Computed values

BiPb2TlO4 [P4/nmm]
functional: r2SCAN+rVV10
density: 7.00 g cm⁻³
energy relative to competing phases: 75 meV per atom
energy of cohesion: 3.93 eV per atom

InFeCdS4 [P3m1]
functional: r2SCAN meta-GGA
density: 4.49 g cm⁻³
energy relative to competing phases: 82 meV per atom
energy of cohesion: 3.48 eV per atom

wolframite-type MnMoO4 [P2/c]
functional: r2SCAN meta-GGA
density: 5.32 g cm⁻³
energy of cohesion: 5.53 eV per atom
lab value: MnMoO4 (α, C2/m): density 4.05 g/cm³ (297 K, pycnometry)

SnMgO3 [R3c]
functional: r2SCAN meta-GGA
density: 5.70 g cm⁻³
energy relative to competing phases: 6 meV per atom
energy of cohesion: 5.01 eV per atom